Simulation summary

According to r2SCAN, cubic Mn₄P₆N₁₂S (I4̄3m) (at a temperature of 600 K) has a percentage of lattice thermal conductivity from wave-like tunnelling of 5.

According to r2SCAN, cubic Sm₃Cu₃Sb₄ (I4̄3d) (at a temperature of 300 K) has a percentage of lattice thermal conductivity from wave-like tunnelling of 9.

At the r2SCAN level, orthorhombic Zn(OH)F (Pnma) (at a temperature of 300 K) shows a percentage of lattice thermal conductivity from wave-like tunnelling of 10.

At the r2SCAN level, monoclinic RbC₄O₂N₂H₃S (C2/m) (at a temperature of 300 K) shows a percentage of lattice thermal conductivity from wave-like tunnelling of 29.

At the r2SCAN+U level, Na2Co(SeO4)2·2H2O (P-1) (at 300 K) shows a percentage of lattice thermal conductivity from wave-like tunnelling of 20.

According to r2SCAN+U, cubic Co₄B₆O₁₃ (I4̄3m) (at a temperature of 300 K) has a percentage of lattice thermal conductivity from wave-like tunnelling of 2.